Computed values

C on Si's site near the interface of SiO2 on 4H-SiC(11-20) (2.1 Å into the amorphous SiO2 from interface 2, at a site bonded to 4 O) was studied in DFT-HSE06 (remark: one site in one model; this method missed its lab check), where its thermodynamic transition level ε(+1/0) relative to the 4H-SiC valence band maximum equals 1.07 eV, its EC − E(+1/0) for 4H-SiC equals 2.07 eV, its defect level (+1/0) above EV of a-SiO₂ equals 3.22 eV and its trap depth below the conduction band of amorphous SiO₂, +1/0 transition equals 4.25 eV.